Simulation summary

Crystal  Case  Functional  Remark  2S+1 (ground state)
gaseous ZrCp⁻  anion of: (cyclopentadienyl)zirconium  ωB97M-V//ωB97X-D3(BJ)  spin-contaminated  3